When Ru(PF3)2 adsorbed on Ru(0001) is calculated with rev-vdW-DF2 (remark: this method missed its lab check), the formation energy (reference phases: Ru(s), HF(g), PH3(g), H2(g)) is -4.45 eV.
We ran r2SCAN-D4//ωB97X-D3(BJ) on the gas-phase reaction Ru(dmbd)(CO)2 + SiH3NHSiH3 → RuH(N(SiH3)2)(dmbd)(CO)2 (second reactant: a molecular model of an imide bridge; surface modeled: silicon nitride; dmbd: 2,3-dimethylbutadiene) (remark: not checked against measurements; the new group bends back onto the metal, which a surface may not allow) and found that its ΔHr(T = 298 K) is -12.6 kJ/mol.
We ran r2SCAN on Pt5HgP (P4/mmm) (r2SCAN structure) and found that its Sharvin conductance per unit area through the (001) plane is 0.438 ×10¹⁵ S/m², its Sharvin conductance per unit area through the (100) plane is 0.486 ×10¹⁵ S/m², its Sharvin conductance per unit area through the (110) plane is 0.480 ×10¹⁵ S/m², its Sharvin conductance per unit area through the (101) plane is 0.487 ×10¹⁵ S/m² and its Sharvin conductance per unit area through the (111) plane is 0.488 ×10¹⁵ S/m².
When the band of the O-H stretch of OH bonded to Si (2 modes per cell) at the reacting site before the step O-H* + GaMe3 → O-GaMe2* + CH4 on alpha-cristobalite SiO2 (101) surface carrying 4.9 × 10¹⁴ single silanols/cm² (1.6 nm² cell) is calculated with PBEsol, the average length of the stretching bonds is 0.979 angstrom.
We ran HSE06 on near-interface V_Si in a SiO2/Si0.75Ge0.25(110) stack (Si0.75Ge0.25 strained to Si) (4.5 Å into the Si0.75Ge0.25 from interface 2, at a site bonded to 1 Ge + 3 Si) (remark: one site in one model; one charge is only metastable; a broken-symmetry spin state; this method missed its lab check) and found that its defect transition level above the valence band of Si0.75Ge0.25 for charge +1 → 0, without lattice relaxation after the transition is 0.02 eV, its E(q = 0, geometry of q = +1) − E(q = 0, relaxed geometry) is 0.22 eV, its defect transition level above the valence band of Si0.75Ge0.25 for charge 0 → +1, without lattice relaxation after the transition is -0.38 eV, its E(q = +1, geometry of q = 0) − E(q = +1, relaxed geometry) is 0.18 eV and its mass-weighted atomic displacement on charge capture or emission, ΔQ (+1/0) is 2.4 amu^½ Å.
We ran ωB97M-V//r2SCAN+rVV10 on the reaction La* + DME(g) → La(DME)* (DME = 1,2-dimethoxyethane) at a top La atom (originally bonded to 9 F) on LaF3(0001) (1.33 nm² cell) (remark: not checked against measurements) and found that its ΔE_rxn for the ligand-uptake step is -1.28 eV.
When the etch step *Al + *OH + HBr(g) → *Al-Br + H2O(g) (HBr turning OH into H2O; once the site has reacted with 1 HBr) on bare α-Al2O3(0001) (1.37 nm² cell) is calculated with r2SCAN+rVV10 (remark: so low a frequency is only rough), the TS imaginary frequency (lower bound) is 127 cm-1.
We ran r2SCAN ΔSCF on r2SCAN+rVV10 geometries on a B atom (in B2H5; bonded to 3 H and B, and to Si of the surface) of the adsorbed product of the step Si-H* + B2H6 → Si-B2H5* + H2 on Si(100)-(2×1):H with H–Si–Si–H dimers (coverage 0.85 per nm²) (remark: not checked against measurements; the product may have lower forms) and found that its B 1s chemical shift in the initial-state approximation, referenced to boron bonded to 4 H and one B in the free B2H6 molecule is 0.48 eV.
When the gas-phase reaction Si(CH3)3(OCH3) + HOSiH2OSiH2OH → Si(CH3)3(OSiH2OSiH2OH) + CH3OH (second reactant: a molecular model of a pair of neighbouring silanols; surface modeled: silica) is calculated with transition-state theory with Eckart tunneling on r2SCAN-D4//ωB97X-D3(BJ) (remark: not checked against measurements; a proton relay through the neighboring OH wasn't searched, and can be far lower), the log₁₀ of the rate coefficient in cm³ molecule⁻¹ s⁻¹ at 100 °C in the high-pressure limit is -29.3, the log₁₀ of the rate coefficient in cm³ molecule⁻¹ s⁻¹ at 200 °C in the high-pressure limit is -26.7, the log₁₀ of the rate coefficient in cm³ molecule⁻¹ s⁻¹ at 300 °C in the high-pressure limit is -25.0 and the log₁₀ of the rate coefficient in cm³ molecule⁻¹ s⁻¹ at 400 °C in the high-pressure limit is -23.7.
When gaseous GeCl2(OtBu)⁺ (singlet, cation of: (tert-butoxo)dichlorogermanium) is calculated with ωB97X-D3(BJ) (remark: the ion is at best metastable), the central atom–ligand distance d(Ge–Cl) is 2.053 angstrom, the Ge-O internuclear distance is 1.676 angstrom, the ∠Cl–Ge–Cl is 117 deg, the smallest chlorine–germanium–oxygen angle is 116 deg and the largest Cl–Ge–O bond angle is 127 deg.
We ran optB88-vdW//rev-vdW-DF2 on the elementary step CH3CHC* → CH2CHC* + H* on the Ni-terminated (100) surface of δ-Ni2Si (axes b < a < c) (remark: the same calculation in rev-vdW-DF2 missed its lab check) and found that its ETS − EIS, with the adsorbed reactant as initial state is 1.03 eV.
We ran HSE06 on r2SCAN geometries on an O atom (bonded to 1 In and 2 Ga; 3.80 Å from the defect) at interstitial H (charge +1; as a hydroxyl; nearest metals In at 2.4 Å, Zn at 2.5 Å, Zn at 2.6 Å, In at 2.6 Å and Ga at 2.7 Å) in glassy InGaZnO4 (remark: such values missed their lab check; a learned potential made the glass; the sign means little, as η is near 1) and found that its NQCC C_Q for ¹⁷O is -3.01 MHz.
When a substrate-free Hf0.5Zr0.5O2 film with a thickness of 7 cation layers, cut parallel to the (100) plane of the polar Pca21 crystal (polar axis c, Hf and Zr in alternate planes, bare) is calculated with HSE06 on r2SCAN+rVV10 geometries (remark: this method missed its lab check; the k-mesh can miss a band edge), the bulk-referenced IP on the positive side of the polarization is 8.52 eV and the bulk-based ionization potential (IP) of the negative polar face is 8.77 eV.
We ran PBEsol on r2SCAN+rVV10 geometries on the 180° domain wall on (010) in polar orthorhombic (Pca21) Hf0.889La0.056Ta0.056O2 (with the tetragonal pattern kept and the polar layers in register, one random arrangement of 216 sites) (remark: not checked against measurements; a layer may have turned towards the monoclinic phase) and found that its areal energy density of the domain wall is 303 mJ/m².
We ran r2SCAN with HSE06 band edges + a polaron self-interaction correction on Sc_Hf in orthorhombic hafnia (Pca2_1) (remark: a charge may not be stable; this method missed its lab check on levels) and found that its 0–0 transition energy for electron capture starting from charge state 0 is 5.19 eV, its dFC (electron capture, initial charge state 0) is 1.17 eV, its ⟨ħω⟩ (e⁻ capture, initial q = 0) is 52 meV, its lower-bound estimate of the Huang–Rhys parameter S for electron trapping in charge state 0 is 22.6, its classical electron capture barrier ΔEb (initial charge 0) is 3.47 eV and its PL FWHM (300 K, electron capture, initial charge 0) is 0.66 eV.
When the reaction Mo(CH3NCH2)(N(CH3)2)3* → Mo(N(CH3)2)3* + CH3NCH2* on Mo(111) is calculated with RPBE//rev-vdW-DF2 (remark: this method puts whole depositions too far uphill), the ΔE of reaction with adsorbates at infinite separation is -2.80 eV.
When LuPt2Si2 (I4/mmm) (r2SCAN structure) is calculated with LAK, the vF (Fermi-surface average) is 6.16 ×10⁵ m/s.
We ran HSE06 on r2SCAN geometries on a Zn atom (neighbours O at 1.89, 1.91, 1.96 and 2.13 Å; nearest metal Zn at 2.74 Å; 2.26 Å from the defect) at interstitial H (charge +1; as a hydroxyl; nearest metals Zn at 2.2 Å, Zn at 2.3 Å, Zn at 2.4 Å, In at 2.8 Å and In at 2.9 Å) in non-crystalline In–Ga–Zn oxide with [In]:[Ga]:[Zn] = 5:1:6 (remark: such values missed their lab check; a learned potential made the glass) and found that its ⁶⁷Zn quadrupole coupling constant (C_Q) is 28.5 MHz and its EFG asymmetry parameter η is 0.75.
We ran PBEsol on ZrO2:(Ga,Nb) in the polar Pca2₁ phase, on 6.25% and 6.25% of cation sites respectively (stress-free, one quasi-random Zr28Ga2Nb2O64 cell, uniform polarization reversal through the tetragonal structure) (remark: not checked against measurements) and found that its activation barrier for ferroelectric switching is 21.8 meV per formula unit, its E_reversed − E_initial (dopants fixed in place) is 3.1 meV per formula unit and its switched charge density along c divided by two (Ps) is 49.8 μC cm⁻².
We ran r2SCAN + one-dimensional multiphonon theory with HSE06 coupling on Rh on Si's site in beta-Si3N4 (P63/m) (net spin 3 μB at charge -2 and 2 μB at charge -3, in a metastable form at charge -3) (remark: a lower electronic state was found; one charge is never the lowest (negative U); one vibration describes it poorly; the repulsion is overstated; such values missed their lab check badly, and real capture can be far faster) and found that its direct multiphonon electron capture cross-section at 300 K, charge state -2 is 1.4e-20 cm².
We ran r2SCAN+rVV10 on rescaled rev-vdW-DF2 geometries on one copper atom incorporated on the silicon sublattice of ScSi at 5.4 Å below the scandium-terminated (010) face (axes c < a < b) (remark: the same calculation in rev-vdW-DF2 missed its lab check on pure metals; run without spin, though it may be magnetic) and found that its E_sub (Cu replacing Si, solid Cu and Si as references) is 1.27 eV.
We ran ωB97M-V/C-PCM//B3LYP-D4 on the oxidation of the Ge-H bond in the SiGe cluster model GeH(SiH3)F-H by aqueous peracetic acid (3 further explicit waters, etchant at 1 mol/L, multistep oxidation) (remark: this method missed its lab check) and found that its free energy of the pre-reaction complex with respect to the isolated reactants at 25 °C is 22.4 kJ/mol, its Gibbs free energy of the intermediate (adduct) relative to the separated reactants at 25 °C is 24.6 kJ/mol and its product-complex free energy at 25 °C, referenced to the free reactants is -365.3 kJ/mol.
We ran r2SCAN+rVV10 on a substrate-free ZrO2 film with a thickness of 2 cation layers, cut parallel to the (010) plane of the polar Pca21 crystal (polar axis c, with 2 × (O replaced by 2 F) on each face per 27 Å² cell) (remark: not checked against measurements; the film left that phase as it relaxed, and what it became depends on the search; rough, as the bare film leaves this phase) and found that its ΔE per O → 2 F exchange vs. the bare slab (HF in, H2O out, negative if favorable) is -2.503 eV.
We ran r2SCAN-D4/SMD//B3LYP-D4 on the aqueous-phase F⁻ attack that cleaves the Si–N bond of the SiN_x model cluster Si(NHSiH3)2(NH2)-NH2 (3 further explicit waters, etchant at 1 mol/L, associative path) (remark: this method missed its lab check; ωB97M-V's Si-N barriers are far below those from measured etch rates) and found that its Gibbs free energy barrier at 25 °C (largest rise from the reactants or any preceding minimum) is 51.2 kJ/mol and its base-10 logarithm of the per-bond Eyring rate in s⁻¹ at 25 °C and an etchant concentration of 1 mol L⁻¹ is 3.8.